Calculated properties

zircon (ZrSiO4), Au_{Zr} / DFT-r2SCAN / Bader charge on Au for defect charge state q = +3: 1.77 e / Bader charge on Au for defect charge state q = +1: 1.76 e / Bader charge on Au for defect charge state q = 0: 1.60 e / Bader charge on Au for defect charge state q = -1: 1.41 e / Bader charge on Au for defect charge state q = -2: 1.13 e / Bader charge on Au for defect charge state q = -3: 0.65 e
HfZrO4 (P21), Au_{i}, an ordered alloy / DFT-r2SCAN (remark: the guest may have taken a host atom's site; this charge state isn't settled) / Bader charge on Au for defect charge state q = -2: -0.77 e